At the hybrid DFT (HSE06) level, one H substituting for O in amorphous Ga-Sn-Zn oxide (Ga:Sn:Zn = 1:2:4) (site-averaged value) (remark: a learned potential made the glass; not checked against measurements; the RPA puts such levels lower in energy; some of its traps are shallow in r2SCAN, and may ionise in a larger cell; at some sites another trap is over 1 eV lower) shows a (+1/-1) defect level below the bottom of the conduction band of -0.34 eV and a position of the +1/-1 charge-state transition below the conduction band bottom, once each charge state has taken any downhill hop of -0.50 eV.
At the hybrid DFT (HSE06) level, O-vacancy defect in an a-In-W-O film composition of In:W = 5:1 (atomic) (mean across 6 O positions with 4-fold coordination by In) (remark: a learned potential made the glass; not checked against measurements; the RPA puts such levels lower in energy; single trapped electrons weren't searched, and may be lower in hybrids; leaves out sites that trap nothing; at some sites another trap is over 1 eV lower) shows an ε(+2/0) referenced downward from E_CBM, both charge states constrained to one site of 0.23 eV.
At the DD-PBE0 level, O_i in a-InGaZnO4 (quench rate 270 K/ps) (at a site where it rests at charge 0 as a peroxide ion, with O bonded to Zn at 2.01 Å, Zn at 2.05 Å, In at 2.34 Å, and O bonded to Zn at 2.06 Å, Ga at 2.14 Å) (remark: a learned potential made the glass; not checked against measurements, and a related check on crystals missed; a single hole may be bound too weakly; one site in one model; includes a lasting rearrangement of the glass; a lower form of another sort isn't counted) shows a (0/-1) defect level below the bottom of the conduction band of 0.97 eV and a (0/-1) defect level above the top of the valence band of 2.41 eV.
At the HISS level, interstitial O in amorphous In-Ga-Zn oxide (In:Ga:Zn = 3:1:1) (at a site where it rests at charge 0 as a peroxide ion, with O bonded to Zn at 1.99 Å, In at 2.18 Å, and O bonded to In at 2.15 Å, In at 2.24 Å, In at 2.64 Å) (remark: a learned potential made the glass; not checked against measurements, and a related check on crystals missed; a single hole may be bound too weakly; one site in one model) shows a (0/-1) defect level below the bottom of the conduction band of 0.28 eV and a (0/-1) defect level above the top of the valence band of 2.79 eV.
At the DFT (r2SCAN) level, an O vacancy in amorphous In-Ge oxide (In:Ge = 5:1) (mean over sites) (remark: a learned potential made the glass; not checked against measurements; the RPA puts such levels lower in energy; some of its traps are shallow in r2SCAN, and may ionise in a larger cell; leaves out sites that trap nothing; at some sites another trap is over 1 eV lower) shows a (+2/0) defect level below the bottom of the conduction band of -0.56 eV, a position of the +2/0 charge-state transition below the conduction band bottom, once each charge state has taken any downhill hop of -0.70 eV and an ε(+2/0) referenced downward from E_CBM, both charge states constrained to one site of -0.42 eV.
According to hybrid DFT (HSE06), oxygen interstitial (O_i) in a-In-Ga-Zn-O with In:Ga:Zn = 1:1:4 (where, in charge state 0, a peroxide bond joins an O lying 2.00 Å from Zn and 2.20 Å from In to an O lying 1.97 and 1.99 Å from two Zn atoms) (remark: a learned potential made the glass; not checked against measurements, and a related check on crystals missed; a single hole may be bound too weakly; one site in one model; includes a lasting rearrangement of the glass; a lower form of another sort isn't counted) has a (0/-1) defect level below the bottom of the conduction band of 0.60 eV, a (-1/-2) defect level below the bottom of the conduction band of 1.32 eV, a (0/-1) defect level above the top of the valence band of 1.80 eV and a (-1/-2) defect level above the top of the valence band of 1.07 eV.
According to HISS, the H_i defect in amorphous In-Ga-Sn-Zn oxide (In:Ga:Sn:Zn = 2:1:1:2) (simulation cell of 145 atoms, sample ID 6) (remark: a learned potential made the glass; not checked against measurements) has a (+1/-1) transition level below the conduction band minimum (most stable site for each charge state, hydride only for charge -1) of -0.79 eV and a (+1/-1) charge transition level below the conduction band minimum, between the most stable site of each charge state of -0.62 eV.
According to HSE06 (relaxed in HSE06), O-vacancy defect in an a-Ga-Zn-O film composition of Ga:Zn = 1:5 (atomic) (simulation cell of 150 atoms, sample ID 7) (remark: a learned potential made the glass; not checked against measurements; the RPA puts such levels lower in energy) has a (+2/0) charge transition level below the conduction band minimum, between the most stable site of each charge state of -0.13 eV.
According to DD-RSH-CAM, Nb-site Mo in zeta-Nb2O5 (remark: less sure for a partly filled d or f shell; a charge may not be stable) has a (-1/-2) defect level below the bottom of the conduction band of 1.00 eV, a (-2/-3) defect level above the top of the valence band of 4.56 eV and a (-2/-3) defect level below the bottom of the conduction band of 0.25 eV.
At the DD-RSH-CAM level, Se-site H in antimonselite (Sb2Se3) (4c site, 3-fold coordinated by antimony, average site–Sb distance 2.87 Å) (remark: this method missed its lab check) shows a (+1/-1) defect level below the bottom of the conduction band of 0.34 eV.
At the HISS level, an O vacancy holding one H in amorphous Sn-Zn oxide (Sn:Zn = 1:1) (mean over sites) (remark: a learned potential made the glass; not checked against measurements; some of its traps are shallow in r2SCAN, and may ionise in a larger cell) shows a (+1/-1) defect level below the bottom of the conduction band of -0.21 eV and a position of the +1/-1 charge-state transition below the conduction band bottom, once each charge state has taken any downhill hop of -0.41 eV.
At the HISS level, oxygen interstitial (O_i) in a-In-Ga-Zn-O with In:Ga:Zn = 3:1:2 (site hosting a peroxide anion at net defect charge 0, cation–O distances 1.86 Å (Ga) and 2.27 Å (In) for one atom, 2.02 Å (Zn) and 2.32 Å (In) for the other) (remark: a learned potential made the glass; not checked against measurements, and a related check on crystals missed; one site in one model) shows a (0/-2) defect level below the bottom of the conduction band of 0.99 eV.
At the hybrid DFT (HSE06) level, F_O in amorphous In-Ga-Zn-O (In:Ga:Zn = 2:1:2) (where the host O had one 1.90 Å bond to Ga and two bonds to In of 2.04 and 2.11 Å) (remark: a learned potential made the glass; not checked against measurements; one site in one model; one of its charges may have a lower form) shows a (+1/-1) defect level below the bottom of the conduction band of -0.91 eV.
At the hybrid DFT (HSE06) level, oxygen interstitial (O_i) in amorphous In-Zn oxide with In:Zn = 1:3 (at the position where it settles into a peroxide moiety at charge 0, one O threefold coordinated by Zn at 1.98, 2.04 and 2.42 Å, the other twofold at 1.98 and 2.04 Å) (remark: a learned potential made the glass; not checked against measurements, and a related check on crystals missed; a single hole may be bound too weakly; one site in one model; includes a lasting rearrangement of the glass) shows a (0/-1) defect level below the bottom of the conduction band of 0.01 eV and a (0/-1) defect level above the top of the valence band of 2.07 eV.
According to DD-PBE0, self-trapped holes (a peroxide at charge +2) in amorphous Ga-Zn oxide (Ga:Zn = 5:1) (on atoms no more than a few Å from an O site at the VB top that originally had 1.82 Å, 1.86 Å and 1.92 Å bonds to Ga) (remark: a learned potential made the glass; not checked against measurements, and a related check on crystals missed; one site in one model) has a (+2/0) defect level below the bottom of the conduction band of 3.17 eV and a (+2/0) defect level above the top of the valence band of 1.68 eV.
According to HISS, F on O's site in amorphous In-Ga-Zn oxide (In:Ga:Zn = 2:1:1) (at an O site originally bonded to Ga at 1.86 Å, Ga at 1.90 Å, In at 2.05 Å) (remark: a learned potential made the glass; not checked against measurements; one site in one model; one of its charges may have a lower form; includes a lasting rearrangement of the glass) has a (+1/-1) defect level below the bottom of the conduction band of 0.03 eV.
According to DFT (r2SCAN), amorphous In2O3 containing an O_i defect (site whose q = 0 relaxed structure is a peroxide, In–O distances 2.16 and 2.22 Å to one O and 2.11, 2.33 and 2.53 Å to its partner) (remark: a learned potential made the glass; not checked against measurements, and a related check on crystals missed; the RPA puts such levels lower in energy; one site in one model) has a (0/-2) defect level below the bottom of the conduction band of 0.60 eV.
According to HISS, interstitial H in amorphous In-Ga-Zn oxide (In:Ga:Zn = 1:1:2) (162-atom sample no. 1) (remark: a learned potential made the glass; not checked against measurements) has a (+1/-1) transition level below the conduction band minimum (most stable site for each charge state, hydride only for charge -1) of -0.61 eV and a (+1/-1) charge transition level below the conduction band minimum, between the most stable site of each charge state of -0.42 eV.